SbSe<sub>6</sub>Tl<sub>3</sub>Y<sub>2</sub> (#12) was studied in r2SCAN+rVV10, where its calculated minimum direct band gap with spin-orbit coupling equals 1.28 eV.

CdF<sub>7</sub>HfRb (#63) was studied in r2SCAN, where its calculated minimum direct band gap with spin-orbit coupling equals 6.02 eV.

Cl<sub>2</sub>F<sub>2</sub>Hf (#13) was studied in r2SCAN+rVV10, where its calculated minimum direct band gap with spin-orbit coupling equals 5.01 eV.

AgAuF6 (P312) was studied in r2SCAN, where its calculated minimum direct band gap with spin-orbit coupling equals 0.82 eV.